DFT results

When a neutral N atom on Si's site in clean Si(111)-2x2, adatom model (1.54 nm² supercell) is calculated with r2SCAN+rVV10 (remark: includes a rearrangement of the surface), the mean length of the N atom's bonds to the host (in an adatom's place) is 1.78 Å, the mean length of the N atom's bonds to the host (in the top atomic layer (a site that bears an adatom)) is 1.82 Å, the mean N–host bond length in the top atomic layer (a threefold site) is 1.83 Å, the average nitrogen–host bond length (nitrogen in the second atomic layer) is 1.92 Å and the bond length averaged over all bonds from a third-atomic-layer N atom to the host lattice is 1.97 Å.